Simulation summary

Crystal; Symmetry; Method; Result
Cu1 Ga2 Ni3; P4/mmm, tetragonal; r²SCAN; "size of the Ga NMR quadrupolar coupling CQ 1.12 MHz; highest-frequency Ga NQR line 0.562 MHz"
Nb1 S4 Sn2 Ta1; P-6m2, hexagonal; r²SCAN; "principal EFG component Vzz at the Nb site -4.40 ×10²¹ V/m²; Nb-site field-gradient asymmetry parameter 0.00; size of the Nb NMR quadrupolar coupling CQ 34.0 MHz; highest-frequency Nb NQR line 5.67 MHz"